First-principles data

amorphous InGaZnO4, O atom (neighbours Zn at 1.92 Å (which has 4 O), In at 2.08 Å (5 O), In at 2.08 Å (5 O); 3.91 Å from the defect) at an O vacancy (charge 0; the missing O was bonded to 2 In and 2 Zn; nearest metals In at 1.4 Å, Zn at 1.8 Å, In at 2.4 Å, Zn at 2.8 Å and In at 3.8 Å), 1 eV broadening, energy scale calibrated to ZnO's measured peak by r2SCAN with a full core hole (remark: not checked against measurements; a learned potential made the glass) → peak cross-section of the O K-edge absorption (1st of 3 peaks) 0.91 Mb, peak cross-section of the O K-edge absorption (2nd of 3 peaks) 0.81 Mb, peak cross-section of the O K-edge absorption (3rd of 3 peaks) 0.63 Mb